Computed values

[r²SCAN, for its lowest face] Cs3Ti5O11 in P21/m: surface energy = 0.09 J/m², work function = 1.73 eV
[r²SCAN, for its lowest face] Ti2BiO in Cmmm: surface energy = 0.20 J/m², work function = 4.68 eV
[r²SCAN+rVV10, for its lowest face] Zr6TlAl6C9Sb2 in P-3m1: surface energy = 0.39 J/m², work function = 3.94 eV
[r²SCAN+rVV10, for its lowest face] LiGeSi3As4 in Pbam: surface energy = 0.31 J/m², ionisation energy of the face = 4.87 eV
[r²SCAN, for its lowest face] Ac2GaAlO6 in Fm-3m: surface energy = 1.45 J/m², ionisation energy of the face = 5.26 eV
[r²SCAN+rVV10, for its lowest face] Ta13W6Pb in I4/mmm: surface energy = 0.40 J/m², work function = 4.34 eV
[r²SCAN, for its lowest face] Sr3InNb8O16 in P21/m: surface energy = 0.06 J/m², work function = 4.56 eV
[r²SCAN, for its lowest face] TiCl2F2 in I41/a: surface energy = 0.05 J/m², ionisation energy of the face = 8.41 eV
[r²SCAN, for its lowest face] In2Nb6P3S6 in P-62m: surface energy = 0.06 J/m², work function = 4.29 eV
[r²SCAN, for its lowest face] BaLa2W6Si6C3 in P4/mmm: surface energy = 0.99 J/m², work function = 1.52 eV
[r²SCAN, for its lowest face] GaTiV2N2 in P63/mmc: surface energy = 1.72 J/m², work function = 3.68 eV
[r²SCAN, for its lowest face] CaN7 in C2/m: surface energy = 0.10 J/m², work function = 2.82 eV